First-principles data

- CsTlBr₄ [P2₁2₁2₁, No. 19]: r2SCAN+rVV10 and r2SCAN elastic constant (C11) 17.5 GPa, elastic constant (C12) 9.9 GPa, elastic constant (C13) 7.0 GPa, elastic constant (C22) 20.2 GPa, elastic constant (C23) 6.0 GPa, elastic constant (C33) 22.4 GPa